DFT results

With transition-state theory on optB88-vdW//r²SCAN+rVV10 (no better than guessing on published processes), we obtain for the initial uptake of bis(ethylcyclopentadienyl)ruthenium after the inhibitor 3-hexyne (100 Pa; a layer with a one-molecule gap in each cell wherever it stays) on pristine Ru(0001) against a methylated amorphous SiO2 model of SiOCH bearing 2.8 Si-CH3 and 1.4 OH groups per nm² (precursor at 10 Pa) (remark: r2SCAN+rVV10 missed its lab check on sticking probabilities; first steps on ideal surfaces, not a film's selectivity; one patch of a glass that a learned potential made; the slab may have a lower form; this approach missed its lab check on selectivity; uptake on Ru(0001) is rough; uptake on SiOCH may be too high) a log10 of the uptake selectivity for Ru(0001) over SiOCH (ratio of rates) at 250 °C of 9.2 and a log10 of the uptake selectivity for Ru(0001) over SiOCH (ratio of rates) at 350 °C of 6.9.